Computed values

GeIn₄La₅ [No. 123] was studied in r2SCAN meta-GGA, where its Bader volume averaged over La sites equals 25.7 Å3, its Bader volume averaged over In sites equals 35.3 Å3 and its Bader volume averaged over Ge sites equals 29.7 Å3.

Within r2SCAN meta-GGA, HfRh2Al5 [I4/mmm] is found to have a Bader volume averaged over Hf sites of 17.2 Å3, a Bader volume averaged over Rh sites of 24.1 Å3 and a Bader volume averaged over Al sites of 11.4 Å3.

vacancy-ordered double perovskite Br₆Cs₂Pd was studied in r2SCAN+rVV10, where its Bader volume averaged over Cs sites equals 35.5 Å3, its Bader volume averaged over Pd sites equals 14.2 Å3 and its Bader volume averaged over Br sites equals 34.7 Å3.

Within r2SCAN meta-GGA, Al₅CuNi₄ [No. 123] is found to have a Bader volume averaged over Ni sites of 17.9 Å3, a Bader volume averaged over Cu sites of 17.3 Å3 and a Bader volume averaged over Al sites of 6.1 Å3.

Within r2SCAN meta-GGA, LaRhSr₂ [No. 160] is found to have a Bader volume averaged over Sr sites of 43.5 Å3, a Bader volume averaged over La sites of 36.5 Å3 and a Bader volume averaged over Rh sites of 37.9 Å3.

LaMg₂Y [No. 123] was studied in r2SCAN meta-GGA, where its Bader volume averaged over La sites equals 32.6 Å3, its Bader volume averaged over Y sites equals 24.8 Å3 and its Bader volume averaged over Mg sites equals 30.2 Å3.

Within r2SCAN+rVV10, Cl₃In [No. 12] is found to have a Bader volume averaged over In sites of 13.5 Å3 and a Bader volume averaged over Cl sites of 30.4 Å3.

Within r2SCAN meta-GGA, AlHfNiZn [No. 216] is found to have a Bader volume averaged over Hf sites of 13.8 Å3, a Bader volume averaged over Ni sites of 17.9 Å3, a Bader volume averaged over Zn sites of 16.8 Å3 and a Bader volume averaged over Al sites of 10.4 Å3.

Within r2SCAN meta-GGA, Mg5Pt4Au [P4/mmm] is found to have a Bader volume averaged over Mg sites of 5.2 Å3, a Bader volume averaged over Pt sites of 26.3 Å3 and a Bader volume averaged over Au sites of 27.1 Å3.

AlAu₃Pd₃ [No. 65] was studied in r2SCAN meta-GGA, where its Bader volume averaged over Pd sites equals 17.1 Å3, its Bader volume averaged over Au sites equals 20.0 Å3 and its Bader volume averaged over Al sites equals 5.9 Å3.

In₃MgY₆ [No. 11] was studied in r2SCAN meta-GGA, where its Bader volume averaged over Y sites equals 21.7 Å3, its Bader volume averaged over Mg sites equals 30.1 Å3 and its Bader volume averaged over In sites equals 39.9 Å3.

Within r2SCAN+rVV10, AgBa₈Rh₃ [No. 166] is found to have a Bader volume averaged over Ba sites of 42.2 Å3, a Bader volume averaged over Rh sites of 41.3 Å3 and a Bader volume averaged over Ag sites of 46.5 Å3.

YRhTeO6 [P-31c] was studied in r2SCAN meta-GGA, where its Bader volume averaged over Y sites equals 12.9 Å3, its Bader volume averaged over Rh sites equals 11.9 Å3, its Bader volume averaged over Te sites equals 8.6 Å3 and its Bader volume averaged over O sites equals 13.2 Å3.

Within r2SCAN+U, F₁₁OV₄ [No. 1] is found to have a Bader volume averaged over V sites of 7.6 Å3, a Bader volume averaged over O sites of 14.7 Å3 and a Bader volume averaged over F sites of 14.1 Å3.

NaCl-type HRh was studied in r2SCAN meta-GGA, where its Bader volume averaged over Rh sites equals 13.5 Å3 and its Bader volume averaged over H sites equals 2.7 Å3.

Within r2SCAN meta-GGA, CuF₅Li [No. 15] is found to have a Bader volume averaged over Li sites of 3.2 Å3, a Bader volume averaged over Cu sites of 6.3 Å3 and a Bader volume averaged over F sites of 15.2 Å3.